Computed values

Q: What does DFT-r2SCAN give for an N vacancy near the interface of Si3N4 deposited on the polar faces of Al0.25Ga0.75N (d = 1.5 Å into a-Si3N4 from the metal-polar (0001) Al0.25Ga0.75N interface (#1), site coordinated by 1 Ga and 2 Si) (remark: one site in one model; shallow levels aren't counted; the defect moves or rebonds away from this site)?
A: The stable charge with the Fermi level at the VBM of Al0.25Ga0.75N is 1 e and the stable charge with the Fermi level at the CBM of Al0.25Ga0.75N is -1 e.

Task: estimate the TASK result for an O vacancy near the interface of SiO2 on the polar faces of Al0.25Ga0.75N (1.4 Å into the amorphous SiO2 from interface 2, the N face, (000-1), of Al0.25Ga0.75N against SiO2, at a site bonded to 2 Si) (remark: one site in one model; shallow levels aren't counted).
Answer: stable charge with the Fermi level at the VBM of Al0.25Ga0.75N 2 e and stable charge with the Fermi level at the CBM of Al0.25Ga0.75N 0.00 e

Task: estimate the DFT-HSE06 result for the N_O substitutional defect near the Al2O3/Al0.25Ga0.75N(0001) interface (4.5 Å from the N-face Al0.25Ga0.75N (000-1) interface (interface 2) into the amorphous Al2O3, bonded to 3 Al) (remark: one site in one model; shallow levels aren't counted).
Answer: stable charge with the Fermi level at the VBM of Al0.25Ga0.75N 1 e and stable charge with the Fermi level at the CBM of Al0.25Ga0.75N -1 e